formula  symmetry  method  V/N [Å³ per atom]
Ba3Ca(CN2)N2  Pnma  r²SCAN  20.7
Ba3PdAg2  Pnma  r²SCAN  35.3